DFT results

PBE0-D3(BJ) run on gaseous RhCp(CO)2 finished: shortest Rh–C bond distance between the central atom and a ligand = 1.846 Å, longest Rh-C bond length, centre to ligand = 2.288 Å, IAO charge on the central Rh = 0.55 e, QTAIM atomic charge q(Rh) at the central atom = 0.47 e
ωB97X-D3(BJ) run on gaseous Rh(allyl)(CO)⁻, doublet, anion of: (allyl)(carbonyl)rhodium finished: smallest rhodium–carbon internuclear separation (central atom to ligand) = 1.818 Å, longest center-to-ligand Rh–C distance = 2.253 Å, C-Rh-allyl angle = 140 degrees
PBE0-D3(BJ) run on gaseous RhCl(CO)2 finished: shortest center-to-ligand Rh-C bond length = 1.792 Å, longest Rh-C bond length from the central atom to a ligand = 1.854 Å, d(Rh-Cl), central atom to ligand = 2.231 Å, intrinsic atomic orbital (IAO) charge on the central Rh = 0.44 e, partial atomic charge of the central Rh by Bader partitioning = 0.59 e
ωB97X-D3(BJ) run on gaseous Rh(MeCp)(CO), name: carbonyl(methylcyclopentadienyl)rhodium (remark: a ground state's spin is unsure) finished: smallest rhodium–carbon internuclear separation (central atom to ligand) = 1.847 Å, longest center-to-ligand Rh–C distance = 2.301 Å, C-Rh-MeCp angle = 136 degrees
PBE0-D3(BJ) run on gaseous Rh(EtCp)(chd), chd: 1,3-cyclohexadiene finished: shortest center-to-ligand Rh-C bond length = 2.088 Å, longest Rh-C bond length from the central atom to a ligand = 2.271 Å, intrinsic atomic orbital (IAO) charge on the central Rh = 0.69 e, partial atomic charge of the central Rh by Bader partitioning = 0.47 e